Q: What does r²SCAN give for ScMn4P2 (P4_2/mnm)?
A: The ε2 at 0.5 eV excluding the intraband (Drude) term is 46, the ε2 at 0.75 eV excluding the intraband (Drude) term is 33, the ε2 at 1 eV excluding the intraband (Drude) term is 30, the ε2 at 1.25 eV excluding the intraband (Drude) term is 30, the ε2 at 1.5 eV excluding the intraband (Drude) term is 25 and the ε2 at 2 eV excluding the intraband (Drude) term is 21.

Task: estimate the r2SCAN+U result for Rb2Cu3F8 (C2/m).
Answer: electric field gradient Vzz at Rb -7.38 ×10²¹ V/m², asymmetry parameter of the electric field gradient at Rb 0.65, Rb quadrupolar coupling magnitude 23.8 MHz and highest-frequency Rb NQR line 12.7 MHz

Task: estimate the r²SCAN result for SnNb3S6 (P6_3/mcm).
Answer: Sn 5s orbital occupancy per atom 1.9, mean energy of the filled tin 5s states measured from the Fermi level -5.78 eV, Sn 5p orbital occupancy per atom 1.5, Nb 4d orbital occupancy per atom 4.1, S 3p orbital occupancy per atom 4.4 and mean energy of the filled sulfur 3p states measured from the Fermi level -3.65 eV

Task: estimate the HSE result for Pr2Zr2O5Se2 (I4/mmm) (remark: 4f levels left out).
Answer: calculated lowest direct bandgap 2.79 eV

Task: estimate the r²SCAN result for BaZn(SeO3)2 (P2_1/c).
Answer: energy above the convex hull 9 meV per atom, energy of cohesion 4.18 eV per atom and crystallographic density Dx 4.63 g/cm3

Q: What does r²SCAN give for ScTi3Ga3 (P6_3/m)?
A: The real part of the dielectric constant at a wavelength of 633 nm is 4.7 and the imaginary permittivity ε″ at 633 nm is 23.

Q: What does r²SCAN give for Ni5SiSb (P4/mmm)?
A: The average volume per atom is 12.6 Å³/atom.

Q: What does r²SCAN give for V3MoFe2 (P4/mmm)?
A: The V 3d contribution to N(EF) in states per eV per V atom is 0.82, the Mo 4d contribution to N(EF) in states per eV per Mo atom is 0.33 and the Fe 3d contribution to N(EF) in states per eV per Fe atom is 0.45.

Q: What does r²SCAN give for Y5PtS4 (I4/mmm)?
A: The ε2 at 3 eV excluding the intraband (Drude) term is 3.6 and the ε2 at 5 eV excluding the intraband (Drude) term is 4.7.

Task: estimate the r²SCAN result for LiTlMoO4 (Cm).
Answer: energy separation between the two highest valence bands 0.59 eV

Task: estimate the r²SCAN result for AgCu2SiSe4 (I-42m).
Answer: avg. Bader vol. (Ag) 22.1 Å³, avg. Bader vol. (Cu) 14.9 Å³, avg. Bader vol. (Si) 9.3 Å³ and avg. Bader vol. (Se) 28.5 Å³

Task: estimate the r²SCAN result for HfZr2In (P4/mmm).
Answer: average volume per atom 22.0 Å³/atom